TASK on r2SCAN geometries gives InSb (F-43m) with Se on 1.56% of the Sb sites (2.3×10²⁰ cm⁻³) (periodic array of neutral dopants, at the undoped r2SCAN+rVV10 lattice, no spin-orbit coupling) (remark: the same calculation in HSE06 missed its lab check) a shift of the absorption onset to higher energy on filling the rigid bands of the undoped host with as many electrons of 0.963 eV, a m*_opt (undoped host, rigid bands, same electron concentration) of 0.175 mₑ and an unscreened Drude plasma frequency of the pure host with equivalent rigid-band electron doping of 1.33 eV.
r²SCAN gives ZnSe (F-43m) at 6.25% Cl occupancy of the Se site (1.4×10²¹ Cl atoms per cm³) (periodic array of neutral dopants, at the undoped r2SCAN lattice, no spin-orbit coupling) (remark: the same calculation in HSE06 missed its lab check) a shift of the absorption onset to higher energy on filling the rigid bands of the undoped host with as many electrons of 1.477 eV, a m*_opt (undoped host, rigid bands, same electron concentration) of 0.409 mₑ and an unscreened Drude plasma frequency of the pure host with equivalent rigid-band electron doping of 2.15 eV.
LAK on r2SCAN geometries predicts that GaSb (F-43m) at 6.25% Mg occupancy of the Ga site (1.1×10²¹ Mg atoms per cm³) (periodic array of neutral dopants, at the undoped r2SCAN+rVV10 lattice, no spin-orbit coupling) (remark: the same calculation in HSE06 missed its lab check) has a blue shift of the absorption edge of 0.728 eV, an optical effective mass of holes m*_opt of 0.376 mₑ and a Drude plasma frequency of 2.01 eV.
TASK on r2SCAN geometries predicts that Te-doped InSb (F-43m, 2.3×10²⁰ cm⁻³, 1.56% of Sb sites substituted) (periodic array of neutral dopants, at the undoped r2SCAN+rVV10 lattice, no spin-orbit coupling) (remark: the same calculation in HSE06 missed its lab check) has a shift of the absorption onset to higher energy on filling the rigid bands of the undoped host with as many electrons of 0.963 eV, a m*_opt (undoped host, rigid bands, same electron concentration) of 0.175 mₑ and an unscreened Drude plasma frequency of the pure host with equivalent rigid-band electron doping of 1.33 eV.
r²SCAN gives cubic In₂O₃ (space group Ia-3) in which Ge replaces 1.56% of the In atoms (4.8×10²⁰ cm⁻³) (periodic array of neutral dopants, site beside 6 O, at the undoped r2SCAN lattice, site symmetry -3, no spin-orbit coupling) (remark: the same calculation in HSE06 missed its lab check; another form is close in energy, and other methods may prefer it) a shift of the absorption onset to higher energy on filling the rigid bands of the undoped host with as many electrons of 0.854 eV, a m*_opt (undoped host, rigid bands, same electron concentration) of 0.329 mₑ and an unscreened Drude plasma frequency of the pure host with equivalent rigid-band electron doping of 1.41 eV.
r2SCAN on r2SCAN+rVV10 geometries gives heavily Zn-doped γ-InSe (R3m), [Zn] = 3.4×10²⁰ cm⁻³ (2% of In sites) (bulk layered crystal, periodic array of neutral dopants, site beside 3 Se and 1 In (in its layer's lower half, along z), at the undoped r2SCAN+rVV10 lattice, site symmetry 3m, no spin-orbit coupling) (remark: the same calculation in HSE06 missed its lab check; another form is close in energy, and other methods may prefer it) a ΔEBM (pristine host, rigid-band model, equal hole density) of 0.469 eV, a m_opt (pristine host, rigid-band model, equal hole density) of 0.488 mₑ and an unscreened plasma energy of the undoped host in the rigid-band approximation at the same hole concentration of 0.980 eV.
r²SCAN predicts that ZnSe (F-43m) at 6.25% I occupancy of the Se site (1.4×10²¹ I atoms per cm³) (periodic array of neutral dopants, at the undoped r2SCAN lattice, no spin-orbit coupling) (remark: the same calculation in HSE06 missed its lab check) has a shift of the absorption onset to higher energy on filling the rigid bands of the undoped host with as many electrons of 1.477 eV, a m*_opt (undoped host, rigid bands, same electron concentration) of 0.409 mₑ and an unscreened Drude plasma frequency of the pure host with equivalent rigid-band electron doping of 2.15 eV.
TASK on r2SCAN geometries gives cubic In₂O₃ (space group Ia-3) in which Si replaces 1.56% of the In atoms (4.8×10²⁰ cm⁻³) (periodic array of neutral dopants, site beside 6 O, at the undoped r2SCAN lattice, site symmetry -3, no spin-orbit coupling) (remark: the same calculation in HSE06 missed its lab check; another form is close in energy, and other methods may prefer it) a shift of the absorption onset to higher energy on filling the rigid bands of the undoped host with as many electrons of 0.768 eV, a m*_opt (undoped host, rigid bands, same electron concentration) of 0.345 mₑ and an unscreened Drude plasma frequency of the pure host with equivalent rigid-band electron doping of 1.38 eV.